Calculated properties

At the vdW-DF-C09 level, LiMg2Hg in Fm-3m shows an energy of formation of -0.35 eV per atom.
At the TPSS level, BaSrTi2O6 in Fm-3m (remark: doubtful: it includes the strain energy of another functional's geometry) shows an energy of formation of -3.15 eV per atom.
According to PET-OMat-S (machine-learned potential), Co1 Fe1 Ni1 Pt1 in Pmmm (-1% uniaxial strain parallel to [010]) has a volume of 12.4 Å³ per atom.
According to DFT (PBEsol), Co1 Si1 V1 in F$\bar{4}$3m (remark: without LO-TO splitting) has a top optical phonon of 374 cm⁻¹.